Computed values

r²SCAN gives TiO2 (space group P42/mnm) (rutile-type structure, in tension along [100], other stresses relaxed) a distance between the Ti-O neighbours that the load stretches most (at 0% tensile strain) of 1.981 Å and a distance between the Ti-O neighbours that the load stretches most (at 1% tensile strain) of 1.986 Å.